tetragonal AgAuPtY (I-4m2), -0.5% uniaxial strain along [001] by r²SCAN → DOS within ~0.2 eV of EF 0.517 states/eV per atom, average electron speed at the Fermi level 4.960 10⁵ m/s, strain energy 0.167 meV atom⁻¹, longitudinal stress in uniaxial tension (+) or compression (−) -0.198 GPa
tetragonal BiZnAgO4 (I-4) by MACE-MPA-0 (machine-learned potential) (remark: doubtful: it relaxed to a cell whose proportions differ from the given one's by over 8%; without LO-TO splitting) → maximum zone-center phonon frequency (no LO-TO splitting) 537 1/cm
triclinic AuSH (P-1) by rev-vdW-DF2 → frequency of the lowest Γ-point optical mode (negative values denote imaginary frequencies) 39.07 1/cm
trigonal IrCuK2H6 (P-3m1) by PBEsol+SOC → volume 13.6 Å3/atom
hexagonal Al4Ru (P-6m2) by r²SCAN → volume 15.2 Å3/atom
tetragonal BiAlSr2O6 (I4/m) by RPA@r2SCAN (remark: doubtful: it includes the strain energy of another functional's geometry) → enthalpy of formation -2.52 eV/atom
monoclinic Sn2Cu2Ca (C2/m) by PET-MAD-S 1.6 (machine-learned potential) (remark: without LO-TO splitting) → maximum zone-center phonon frequency (no LO-TO splitting) 218 1/cm
tetragonal YMg6Sc (P4/mmm) by PET-MAD-S 1.6 (machine-learned potential) → enthalpy of formation -0.05 eV/atom
orthorhombic ZnTi2Ge3 (Amm2), +2% biaxial strain in the (100) plane by HSE12s → DOS within ~0.2 eV of EF 0.394 states/eV per atom, strain energy 8.131 meV atom⁻¹, mean in-plane stress σ∥ (positive = tensile) 4.000 GPa
hexagonal HfBe5 (P6/mmm) by GGA-PBEsol → enthalpy of formation -0.23 eV/atom
monoclinic V4Nb2N3 (C2) by PET-OMat-S (machine-learned potential) → volume 11.7 Å3/atom
rhombohedral MgSiS3 (R-3) by HSE06+D3 → calculated energy gap 2.58 eV